1. zinc metatitanate (ZnTiO3) (R-3c), mobile holes (h⁺): r²SCAN with spin–orbit coupling S (900 K, doping 1e+18 cm⁻³) 857 uV/K, S (900 K, doping 1e+19 cm⁻³) 659 uV/K, S (900 K, doping 1e+20 cm⁻³) 461 uV/K, S (900 K, doping 1e+21 cm⁻³) 269 uV/K
2. F3Ge3O4P (P1), negative charge carriers (e⁻): r²SCAN with spin–orbit coupling S (900 K, doping 1e+18 cm⁻³) -762 uV/K, S (900 K, doping 1e+19 cm⁻³) -564 uV/K, S (900 K, doping 1e+20 cm⁻³) -366 uV/K, S (900 K, doping 1e+21 cm⁻³) -174 uV/K
3. TlNdSe2 (R-3m), holes: HSE06 S (900 K, doping 1e+18 cm⁻³) 475 uV/K, S (900 K, doping 1e+19 cm⁻³) 282 uV/K, S (900 K, doping 1e+20 cm⁻³) 120 uV/K
4. monoclinic F6KRb2Y, mobile holes (h⁺): r²SCAN with spin–orbit coupling (remark: The holes are so heavy that they may hop rather than move in bands, which the calculation assumes) S (900 K, doping 1e+18 cm⁻³) 962 uV/K, S (900 K, doping 1e+19 cm⁻³) 764 uV/K, S (900 K, doping 1e+20 cm⁻³) 566 uV/K, S (900 K, doping 1e+21 cm⁻³) 368 uV/K
5. Cs2HgSe2 (cesium mercury selenide) (Pbam), mobile holes (h⁺): HSE06 with spin–orbit coupling S (900 K, doping 1e+18 cm⁻³) 786 uV/K, S (900 K, doping 1e+19 cm⁻³) 588 uV/K, S (900 K, doping 1e+20 cm⁻³) 390 uV/K, S (900 K, doping 1e+21 cm⁻³) 196 uV/K
6. O9Se3Te (Cc), negative charge carriers (e⁻): HSE06 with spin–orbit coupling S (900 K, doping 1e+18 cm⁻³) -724 uV/K, S (900 K, doping 1e+19 cm⁻³) -526 uV/K, S (900 K, doping 1e+20 cm⁻³) -327 uV/K, S (900 K, doping 1e+21 cm⁻³) -128 uV/K
7. LiInO2 (I41/amd), holes: r²SCAN with spin–orbit coupling S (900 K, doping 1e+18 cm⁻³) 842 uV/K, S (900 K, doping 1e+19 cm⁻³) 644 uV/K, S (900 K, doping 1e+20 cm⁻³) 447 uV/K, S (900 K, doping 1e+21 cm⁻³) 258 uV/K
8. S4SeSr5 (C2/m), mobile holes (h⁺): HSE06 with spin–orbit coupling S (900 K, doping 1e+18 cm⁻³) 687 uV/K, S (900 K, doping 1e+19 cm⁻³) 489 uV/K, S (900 K, doping 1e+20 cm⁻³) 296 uV/K, S (900 K, doping 1e+21 cm⁻³) 131 uV/K
9. monoclinic AlGaO3, mobile holes (h⁺): r²SCAN with spin–orbit coupling S (900 K, doping 1e+18 cm⁻³) 834 uV/K, S (900 K, doping 1e+19 cm⁻³) 636 uV/K, S (900 K, doping 1e+20 cm⁻³) 438 uV/K, S (900 K, doping 1e+21 cm⁻³) 240 uV/K
10. YScW2N6 (C2/c), holes: r²SCAN with spin–orbit coupling S (900 K, doping 1e+18 cm⁻³) 726 uV/K, S (900 K, doping 1e+19 cm⁻³) 528 uV/K, S (900 K, doping 1e+20 cm⁻³) 332 uV/K, S (900 K, doping 1e+21 cm⁻³) 155 uV/K
11. Mg2O14Sb3Y3 (R-3m), mobile holes (h⁺): r²SCAN with spin–orbit coupling S (900 K, doping 1e+18 cm⁻³) 827 uV/K, S (900 K, doping 1e+19 cm⁻³) 629 uV/K, S (900 K, doping 1e+20 cm⁻³) 430 uV/K, S (900 K, doping 1e+21 cm⁻³) 231 uV/K
12. HoAuGe (holmium gold germanide) (P6_3mc), mobile holes (h⁺): r²SCAN with spin–orbit coupling (remark: The undoped crystal's own electrons and holes change the coefficient by 10 μV/K or more up to 10²⁰ per cm³ at 300 K, up to 10²⁰ at 600 K and up to 10²⁰ at 900 K, and the second set's often at heavier doping and lower temperature too. Those values, of which some even have their sign reversed, hang on the overlap, and on giving electrons and holes the same relaxation time. r2SCAN can close a real gap. In the DFT code and without spin-orbit coupling, HSE06 gives these bands no gap) S (900 K, doping 1e+18 cm⁻³) -20 uV/K, S (900 K, doping 1e+19 cm⁻³) -19 uV/K, S (900 K, doping 1e+20 cm⁻³) -7 uV/K, S (900 K, doping 1e+21 cm⁻³) 49 uV/K